The (110) surface plane of ordered Ga₀.₅In₀.₅As (No. 26) (film 3.6 angstroms in thickness) was studied in sX-LDA, where its theoretical minimum direct energy gap equals 2.031 eV. In experiments on bulk Ga0.5In0.5As (alloy, F-43m), the band gap is 0.75 eV.

Within mTASK, the (100) surface of Pb2HgS3 (C2/m) (12.0 Å film) is found to have a theoretical minimum direct energy gap of 2.042 eV.

Within DFT-LDA, an isolated sheet of AsP₃ (No. 6) (2-layer slab) is found to have a theoretical minimum direct energy gap of 1.028 eV.

Within HISS, tetragonal scheelite bismuth orthovanadate is found to have a theoretical minimum direct energy gap of 3.871 eV.

Within MS-B86bl, a (111) film of Sr2Rh (about 8 Å thick, with Na for the outermost Sr) is found to have a theoretical minimum direct energy gap of 0.466 eV.

Within HISS, Na₃TaS₄ (sodium tetrathiotantalate) (No. 121) is found to have a theoretical minimum direct energy gap of 4.472 eV.

imiterite (Ag2HgS2) (P21/c) was studied in HSE06 hybrid DFT, where its theoretical minimum direct energy gap equals 1.480 eV.

Within TM, SrCO3 (Ama2) is found to have a theoretical minimum direct energy gap of 4.768 eV.

Li₂BaSiTe₄ (No. 121) was studied in HSEsol, where its theoretical minimum direct energy gap equals 1.345 eV and its reciprocal of the direction-averaged inverse hole effective mass equals 0.495 mₑ.

Within DFT (PBEsol), the (101̄0) surface plane of Zn₃SeTe₂ (No. 186) (film 3.6 angstroms in thickness) is found to have a theoretical minimum direct energy gap of 1.905 eV.

Within DFT (PBEsol), the (010) surface plane of Si₂CGe (No. 8) (film 6.6 angstroms in thickness) is found to have a theoretical minimum direct energy gap of 0.625 eV.

Within HISS, a sheet of HfZr2TiS8 (Pm) (1 layer) is found to have a theoretical minimum direct energy gap of 1.986 eV and a reciprocal of the direction-averaged inverse hole effective mass of 0.259 mₑ.

ScCuSnS3 (Cmc21) was studied in HSE12, where its theoretical minimum direct energy gap equals 2.486 eV.

Within r2SCAN meta-GGA, the (112̄0) surface plane of ordered In₀.₅Al₀.₅As₀.₅Sb₀.₅ (No. 160) (film 10.8 angstroms in thickness) is found to have a theoretical minimum direct energy gap of 1.171 eV.

Within r2SCAN meta-GGA, PbAl2ZrO6 (P-3m1) is found to have a theoretical minimum direct energy gap of 1.540 eV.

The (100) surface plane of Mg₃MoN₄ (No. 12) (film 9.0 angstroms in thickness) was studied in HSE06 hybrid DFT, where its theoretical minimum direct energy gap equals 3.497 eV.